DFT (PBEsol) gives GaAlO3 (space group R3c) a lowest ω_opt(Γ) (< 0 if imaginary) of 189.2 1/cm, a one-third of the trace of the high-frequency dielectric tensor of 3.801, a polarization-averaged long-wavelength refractive index of 1.950 and a double refraction (ne − no) of -0.029.